chlorine-modified silicon (100) (starting surface: clean, p(2×2) asymmetric dimers, amount added: 3.4 atoms/nm²), recoil ejection of SiCl from the surface, SiCl group with 3 Si–Si bonds to the solid and its Si at 1.94 Å below the outermost atom, launched as a whole with 9.252 eV along the outward normal, 1.18 nm² surface cell, T = 0 K, single trajectory by r²SCAN molecular dynamics → potential energy change ΔV at 119.84 fs along the trajectory 6.91 eV, potential energy change ΔV at 157.23 fs along the trajectory 7.07 eV
W(100) without adsorbates, one impact of a neutral 25 eV He atom, incidence along the surface normal, impact parameter 1.18 Å with respect to first-layer W and 1.37 Å with respect to W at 1.5 Å depth, surface temperature 0 K, depth counted downward from the top host atom by r²SCAN molecular dynamics (remark: one trajectory, not a mean) → potential energy change ΔV at 53.3 fs along the trajectory 1.78 eV, potential energy change ΔV at 94 fs along the trajectory 2.11 eV, potential energy change ΔV at 136 fs along the trajectory 2.18 eV
Pt(111) without adsorbates, one impact of a neutral 6.8 eV Xe atom, impact at 45° to the surface normal on a slab at 0 K, incoming line at perpendicular distances of 1.61 and 1.20 Å from two uppermost Pt atoms, depth positive below the highest host atom and negative above by r²SCAN molecular dynamics (remark: one trajectory, not a mean) → potential energy change ΔV at 408.6 fs along the trajectory 0.91 eV